Computed values

With r²SCAN, we obtain for Nb2Ru3Ir3 (space group #47) a Nb–Ru nearest-neighbor distance of 2.73 Å, an Ir–Ir nearest-neighbor distance of 2.74 Å and a Ru–Ir nearest-neighbor distance of 2.74 Å.

Calculations on Ca2SnS3 (space group #164) with r²SCAN yield a bandgap (r2SCAN, SOC not included) of 1.98 eV.

Calculations on Ca2InSn (space group P21/m) with r²SCAN yield a free-carrier plasma frequency of 2.52 eV, a Fermi velocity v_F (rms) of 4.45 ×10⁵ m/s, a product of electrical resistivity ρ and carrier mean free path λ of 37.7 ×10⁻¹⁶ Ω m², a min. plasma freq. of 1.28 eV, a largest principal value of ω_p of 3.45 eV and a resistivity scaling figure of merit ρλ for the best axis of 22.1 ×10⁻¹⁶ Ω m².

With r2SCAN+U, we obtain for MnSc2TiO6 (space group R3) a hydrostatic pressure coefficient of the energy gap of -24.0 meV/GPa, a calculated volumetric deformation potential of the energy gap of 4.21 eV, a calculated dE_g^dir/d ln V of 4.24 eV, a volume scaling exponent of the magnetic moment of 0.08 and an inverse volume compressibility of 175 GPa.